Simulation summary

hafnium(IV) oxide (HfO<sub>2</sub>) in P4<sub>2</sub>/nmc, #137 by PBEsol -> lowest optical-branch frequency at the BZ center (negative for an imaginary mode) 101.4 1/cm